Calculations on ZnMn3O6 (P2_1/c) with r2SCAN+U yield a per-atom electron population of the occupied Zn(3d) states of 9.9, a Zn 3d-band center vs. VBM (occupied states) of -5.42 eV, a per-atom electron population of the occupied Mn(3d) states of 4.9, a Mn 3d-band center vs. VBM (occupied states) of -3.78 eV, a per-atom electron population of the occupied O(2p) states of 5.1 and an O 2p-band center vs. VBM (occupied states) of -3.44 eV.

Calculations on La3ZnN (P4/mbm) with r2SCAN+rVV10 yield a per-atom electron population of the occupied La(5d) states of 2.1, a centre of gravity of the occupied La 5d states with respect to the Fermi energy of -1.51 eV, a per-atom electron population of the occupied La(4f) states of 0.2, a centre of gravity of the occupied La 4f states with respect to the Fermi energy of -1.83 eV, a per-atom electron population of the occupied Zn(3d) states of 9.9 and a centre of gravity of the occupied Zn 3d states with respect to the Fermi energy of -6.77 eV.

With r²SCAN, we obtain for Ca3H5Br (Cmcm) a per-atom electron population of the occupied H(1s) states of 1.7, a H 1s-band center vs. VBM (occupied states) of -2.42 eV, a per-atom electron population of the occupied Br(4p) states of 5.7 and a Br 4p-band center vs. VBM (occupied states) of -4.05 eV.

Calculations on Sr2ScPd7P3 (I-4m2) with r²SCAN yield a per-atom electron population of the occupied Sc(3d) states of 1.6, a centre of gravity of the occupied Sc 3d states with respect to the Fermi energy of -2.83 eV, a per-atom electron population of the occupied Pd(4d) states of 9.3, a centre of gravity of the occupied Pd 4d states with respect to the Fermi energy of -3.30 eV, a per-atom electron population of the occupied P(3p) states of 4.0 and a centre of gravity of the occupied P 3p states with respect to the Fermi energy of -3.67 eV.

Calculations on C2H4O2N2 (P2_1/c) with r2SCAN+rVV10 yield a per-atom electron population of the occupied N(2p) states of 3.7 and a N 2p-band center vs. VBM (occupied states) of -6.58 eV.

With r²SCAN, we obtain for Ti5CuSb2 (I4/mcm) a per-atom electron population of the occupied Sb(5p) states of 3.8 and a centre of gravity of the occupied Sb 5p states with respect to the Fermi energy of -3.81 eV.

With r²SCAN, we obtain for MgHfPd2Ga2 (P-3m1) a per-atom electron population of the occupied Hf(5d) states of 3.1, a centre of gravity of the occupied Hf 5d states with respect to the Fermi energy of -2.57 eV, a per-atom electron population of the occupied Pd(4d) states of 9.3, a centre of gravity of the occupied Pd 4d states with respect to the Fermi energy of -3.64 eV, a per-atom electron population of the occupied Ga(4s) states of 1.2 and a centre of gravity of the occupied Ga 4s states with respect to the Fermi energy of -6.82 eV.

With r²SCAN, we obtain for KGe3SbO9 (P-6c2) a per-atom electron population of the occupied Sb(5s) states of 0.6, a Sb 5s-band center vs. VBM (occupied states) of -8.19 eV, a per-atom electron population of the occupied Sb(5p) states of 1.1, a Sb 5p-band center vs. VBM (occupied states) of -4.67 eV, a per-atom electron population of the occupied O(2p) states of 5.1 and an O 2p-band center vs. VBM (occupied states) of -2.15 eV.

Calculations on U2Ta3Ge4 (Pnma) with r²SCAN yield a per-atom electron population of the occupied U(6d) states of 2.9, a centre of gravity of the occupied U 6d states with respect to the Fermi energy of -2.96 eV, a per-atom electron population of the occupied U(5f) states of 2.9, a centre of gravity of the occupied U 5f states with respect to the Fermi energy of -0.61 eV, a per-atom electron population of the occupied Ta(5d) states of 4.0 and a centre of gravity of the occupied Ta 5d states with respect to the Fermi energy of -2.26 eV.

Calculations on Zr3RhAl3Si2 (P-62m) with r²SCAN yield a per-atom electron population of the occupied Zr(4d) states of 3.2, a centre of gravity of the occupied Zr 4d states with respect to the Fermi energy of -2.51 eV, a per-atom electron population of the occupied Rh(4d) states of 8.5, a centre of gravity of the occupied Rh 4d states with respect to the Fermi energy of -3.39 eV, a per-atom electron population of the occupied Al(3p) states of 2.2 and a centre of gravity of the occupied Al 3p states with respect to the Fermi energy of -4.00 eV.

With r²SCAN, we obtain for Ti6Ni16Si7 G-phase a per-atom electron population of the occupied Ti(3d) states of 2.9, a centre of gravity of the occupied Ti 3d states with respect to the Fermi energy of -2.06 eV, a per-atom electron population of the occupied Ni(3d) states of 8.9, a centre of gravity of the occupied Ni 3d states with respect to the Fermi energy of -2.47 eV, a per-atom electron population of the occupied Si(3p) states of 3.3 and a centre of gravity of the occupied Si 3p states with respect to the Fermi energy of -4.56 eV.

With r²SCAN, we obtain for YAu2Al4 (Pnma) a per-atom electron population of the occupied Y(4d) states of 2.4, a centre of gravity of the occupied Y 4d states with respect to the Fermi energy of -2.66 eV, a per-atom electron population of the occupied Au(5d) states of 9.5, a centre of gravity of the occupied Au 5d states with respect to the Fermi energy of -6.22 eV, a per-atom electron population of the occupied Al(3p) states of 2.3 and a centre of gravity of the occupied Al 3p states with respect to the Fermi energy of -3.74 eV.